Within DFT (r2SCAN), Pt3InSn (space group R-3m) is found to have a bulk modulus of 150 GPa. cadmium diarsenide (CdAs$_{2}$) (space group I4$_{1}$22, tetragonal) was studied in an estimate of the branch point (r2SCAN+rVV10), where its charge neutrality level above the VBM equals 0.35 eV.